First-principles data

Formula & System & Functional & TS bond distance H-O, shorter of the two bonds formed in the reaction [Å] & TS bond distance H-O, longer of the two bonds formed in the reaction [Å] & d(Si–O) at the TS (bond formed) [Å] & R(O-H) in the transition-state geometry, shorter of the two bonds broken [Å] & TS bond length of the longer of the two O–H bonds that are cleaved [Å] & TS bond length of the Si–O bond that is cleaved [Å] \\
\hline
α-cristobalite SiO2(101) surface with a single-silanol density of 4.9 nm⁻² & reaction O-H* + SiMe3(OMe) + H2O → O-SiMe3* + MeOH + H2O (first ligand exchange), 1.63 nm² simulation cell & r2SCAN+rVV10 & 1.00 & 1.00 & 1.89 & 1.59 & 1.64 & 1.97 \\